Calculated properties

monoclinic ordered Sn<sub>0.125</sub>Si<sub>0.875</sub> [Pm], +1.5% biaxial strain in the (100) plane / LDA / frequency of the lowest Γ-point optical mode (negative values denote imaginary frequencies): 46.68 cm-1
willemite-II silicon nitride / PBE / relative energy vs. the P63/m polymorph: 96.90 meV/atom
tetragonal ordered SnSe<sub>0.25</sub>Te<sub>0.75</sub> [P4/mmm] / r2SCAN / theoretical density: 6.250 g/cm3 / ⟨d<sub>NN</sub>⟩: 3.097 Å / a: 4.452 Å / lattice parameter c: 12.56 Å / avg. NN distance at the Sn site (6 neighbors): 3.145 Å
monoclinic ZrMoSe<sub>2</sub>Te<sub>2</sub> [Cm], +2% uniaxial strain along [001] / PBE+D3(BJ) / atomic volume: 24.1 A^3/atom
hexagonal ZrMoN<sub>2</sub> [P-6m2], at 7.5 GPa / PW91 / DOS within ~0.2 eV of E<sub>F</sub>: 0.528 states/eV per atom / mean carrier speed at the Fermi energy: 2.685 10⁵ m/s
tetragonal HfSiO<sub>4</sub> (hafnium silicate) [I-4m2], +0.75% biaxial strain in the (001) plane / LDA / relative change in the (001) interplanar spacing: -0.710 %
tetragonal Pd<sub>2</sub>NBr [P4<sub>2</sub>] / optB88-vdW / DOS within ~0.4 eV of E<sub>F</sub>: 0.602 states/eV per atom
InS (indium monosulfide), two-dimensional structure, +2.4% biaxial strain in its plane / HSE06 / ionization energy: 6.78 eV